| compound | symmetry | case | functional | remark | maximum spin magnetic moment on a single atom [Bohr magnetons] |
|---|---|---|---|---|---|
| VCoSn | F-43m | on the lattice of NbCoSn | DFT-PBEsol | - | 0.000 |
| Bi1 Fe1 V1 | F-43m | on the lattice of VFeSb | rSCAN | doubtful | 0.809 |
| O4 Ta1 V1 | I-4m2 | - | DFT-PBEsol | doubtful | 1.766 |
| Ge1 Hf1 Ni1 | F-43m | on the lattice of HfNiSn | vdW-DF-cx | - | 0.000 |